{"compound": "CuIn₂AsTe₂", "space_group": "No. 119", "method": "r2SCAN meta-GGA", "ρ_calc [g cm⁻³]": 5.81, "energy relative to competing phases [meV atom⁻¹]": 2, "E_coh per atom [eV/atom]": 3.05}
{"compound": "NbWNi₆(100) slab", "space_group": "No. 25", "system": "ISPIN = 1", "method": "r2SCAN meta-GGA", "surface energy per unit area [J m-2]": 2.52}
{"compound": "K2Ca2Si2O7", "space_group": "P63/mmc", "method": "HSE06 hybrid DFT", "calculated minimum direct energy gap [eV]": 4.40}
{"compound": "Sc₃Rh₄Al", "space_group": "No. 166", "method": "r2SCAN meta-GGA", "formation enthalpy [eV/atom]": -1.10}
{"compound": "HoScOs", "space_group": "No. 189", "method": "r2SCAN meta-GGA", "remark": "4f levels left out", "calculated bandgap [eV]": 0.00}
{"compound": "RbMgNiF6", "space_group": "Imma", "method": "r2SCAN+U", "shear modulus [GPa]": 32, "E [GPa]": 82}
{"compound": "K2ZrV2O8", "space_group": "P-3", "method": "r2SCAN+U", "shear modulus [GPa]": 18, "E [GPa]": 46}
{"compound": "Ga₅As₃Te₃", "space_group": "No. 8", "method": "HSE06 hybrid DFT", "calculated minimum direct energy gap [eV]": 0.86}